HSE06 (partly with r2SCAN force constants) + T-matrix and Boltzmann transport run on rutile SnO2 (P42/mnm), W on Sn's site, charge +2, no free-carrier scattering, 1e20 defects/cm³, 300 K, relaxation-time approximation (remark: the same calculation in r2SCAN missed its lab check on dopants that give free carriers; the defect's scattering is probably a little low; the change in the bonds probably reaches beyond the atoms calculated) finished: phonon frequency (below which 50% of the heat is carried) = 2.6 THz, phonon mean free path (below which 50% of the heat is carried) = 70 nm
HSE06 on r2SCAN+rVV10 geometries run on tetragonal (P42/nmc) phase of Hf0.5Zr0.5O2 with cation-site Nb on 6.25% of cation sites and anion-site N on 3.12% of anion sites, stress-free, one quasi-random Hf15Zr15Nb2O62N2 cell (remark: the same calculation in r2SCAN+rVV10 missed its lab check) finished: energy relative to the polar Pca21 phase = 43.5 meV per formula unit
transition-state theory on HSE06-D3(BJ)//r2SCAN+rVV10 run on a-SiO2 with an OH site density of 4.1 sites/nm², reaction O-H* + Ru(EtCp)(dmpd) → O-Ru(EtCp)* + Hdmpd (Ru(EtCp)(dmpd) = (2,4-dimethylpentadienyl)(ethylcyclopentadienyl)ruthenium) at a full inhibitor layer of butylphosphonic acid (bound by BuPO3H2 + OH* → PC4H10O3* + H2O; 3.4 per nm²), less one molecule per cell,, 1.45 nm² cell, gas at 10 Pa (remark: not checked against measurements; an unconfirmed saddle; one patch of a glass that a learned potential made; the slab has a lower form; with estimated vibrations) finished: log10 of the rate constant of the reaction from the adsorbed state in s⁻¹ (250 °C) = -4.8
RPBE//rev-vdW-DF2 run on reaction Co(CH2CHCH2)(CO)3(g) + Si2H6(g) → CoSi2(s) + 1/2 C2H4(g) + C2H2(g) + 3 CO(g) + 7/2 H2(g) (remark: this method missed its lab check, putting depositions too far uphill) finished: electronic reaction energy = 2.91 eV, reaction free energy with each gas at 1 bar (200 °C) = -1.18 eV, reaction free energy with each gas at 1 bar (300 °C) = -1.93 eV, reaction free energy with each gas at 1 bar (400 °C) = -2.68 eV
PBEsol + Boltzmann transport with electron-phonon scattering run on B2 TiOs (Pm-3m, cubic) (remark: the same calculation in r2SCAN missed its lab check) finished: phonon-limited resistivity at 295 K = 3.86 μΩ cm, electron mean free path at 295 K, as ρλ over the phonon-limited resistivity = 47.1 nm
RPBE run on diffusion of the Sc vacancy along the coincidence interface of Al3Sc(111) with Ti(0001), matched at 1:4 surface cells, rotated by 0°, Ti strained by -1.6% and -1.6% (remark: the same calculation in r2SCAN missed its lab check; an idealized interface) finished: migration barrier (along [10-1]) = 2.08 eV, migration barrier (along [-12-1]) = 2.08 eV, migration barrier in the easiest direction minus the bulk's = -1.16 eV, migration barrier in the easiest direction minus the bulk's, plus the segregation energy = -1.14 eV
optB88-vdW//r2SCAN+rVV10 run on amorphous Ta2O5 with 4.7 OH per nm², reaction [C6H5N]H* + Hf(NMe2)4 → [C6H5N]Hf(NMe2)3* + HNMe2 (Hf(NMe2)4 = tetrakis(dimethylamido)hafnium) at a full inhibitor layer of aniline (bound by aniline + OH* → C6H6N* + H2O; 3.9 per nm²), less one molecule per cell,, 1.27 nm² cell (remark: not checked against measurements; from a constrained structure, not a true saddle; one patch of a glass that a learned potential made; the slab has a lower form; the true top may be higher) finished: transition-state energy (relative to the separated reactants) = -0.43 eV, activation barrier (from the adsorbed state) = 0.57 eV
GGA-PBEsol run on beta-Ga2O3 (C2/m, monoclinic), Cu_Ga defect, octahedral Ga site, neutral, 2 unpaired electrons finished: on-site force constant of Cu (softest direction) = 13.5 eV/Å², on-site force constant of Cu (intermediate direction) = 18.2 eV/Å², on-site force constant of Cu (stiffest direction) = 18.8 eV/Å²
optB88-vdW//rev-vdW-DF2 run on SiF2CH3 adsorbate on TaSi2(10-12), Si-terminated (remark: the same calculation in rev-vdW-DF2 missed its lab check) finished: formation energy (against CH4(g), SiH4(g), HF(g) and H2(g)) = -3.09 eV
r2SCAN+rVV10 run on hydroxylated m-HfO2(-111) surface (OH coverage: 2.3 nm⁻² terminal, 2.3 nm⁻² bridging), band of the antisymmetric deformation of CH3 bonded to O (6 modes per cell) at the reacting site after the step O-H* + Hf(OMe)4 → O-Hf(OMe)3* + MeOH, 1.3 nm² cell (remark: such values missed their lab check in r2SCAN+rVV10; the product may have lower forms) finished: harmonic wavenumber of the band's lowest mode = 1480 cm-1, harmonic wavenumber of the band's highest mode = 1506 cm-1
ωB97X-D3(BJ) run on gaseous SiCl2(CH2CH2CH3)(OSiF(OSiH3)2) finished: dipole moment = 2.10 D
harmonic transition-state theory on optB88-vdW//rev-vdW-DF2 run on reaction vtms* → Si(CH3)2(CHCH2)* + CH3* on Cu(111), vtms: vinyltrimethylsilane, SiC5H12 (remark: the same calculation in rev-vdW-DF2 missed its lab check on barriers) finished: log10 of the forward rate constant in s⁻¹ (200 °C) = -4.2, log10 of the forward rate constant in s⁻¹ (300 °C) = -1.4, log10 of the forward rate constant in s⁻¹ (400 °C) = 0.6, log10 of the backward rate constant in s⁻¹ (300 °C, per site at unit coverages) = 2.6, log10 of the reaction probability per collision from the gas (300 °C) = -13.2
one-shot HSE06 on r2SCAN+rVV10 orbitals and geometries run on freestanding (001)-oriented Hf0.5Zr0.5O2 thin film 6 cation layers thick, cut from the ferroelectric orthorhombic Pca2_1 phase, polar axis c, Hf and Zr in alternate planes, with 4 H2O taken up on each face and 1 × (H⁺ taken off on the positive face and H⁺ added on the negative face) per 26 Å² cell (remark: this method missed its lab check; some molecules are loosely bound and turn easily; sensitive to the arrangement of H; the k-mesh can miss a band edge) finished: ionisation energy (from the bulk band edge, polarization's positive face) = 7.32 eV, ionisation energy (from the bulk band edge, polarization's negative face) = 7.48 eV
r2SCAN with HSE06 band edges run on ZnInGaO4 (R3m, rhombohedral), Pb_Zn defect (remark: spin-orbit coupling matters here, and is left out; the host's gap may be too narrow) finished: transition level above valence band (+2/+1) = 1.91 eV, transition level below conduction band (+2/+1) = 1.12 eV, transition level above valence band (+1/0) = 2.20 eV, transition level below conduction band (+1/0) = 0.83 eV
r²SCAN run on zinc blende InP, Ga_P defect, net spin 2 μB at charge +2 and 3 μB at charge +1 (remark: one charge is never the lowest (negative U); the same atoms are lower as another defect; the spin is unsure; one charge would lose its carrier to a band; from an extrapolated curve; such values missed their lab check) finished: relaxation energy (charge +2, from the geometry of charge +1) = 0.09 eV, Huang Rhys factor (charge +2, from the geometry of charge +1) = 8.7
transition-state theory on r2SCAN+rVV10 run on clean W(110), reaction [C2H3N3]* + Mo(CO)6 → [C2H3N3]Mo(CO)5* + CO at a full inhibitor layer of 1,2,4-triazole (bound by triazole → C2H3N3*; 2.7 per nm²), 1.48 nm² cell, gas at 10 Pa (remark: not checked against measurements; with estimated vibrations) finished: Arrhenius activation energy of desorption of the gaseous product (250 °C) = 1.85 eV, log10 of the prefactor of desorption of the gaseous product in s⁻¹ (250 °C) = 18.0, log10 of the rate constant of desorption of the gaseous product in s⁻¹ (250 °C) = 0.2, log10 of the reaction probability per collision (250 °C) = -1.8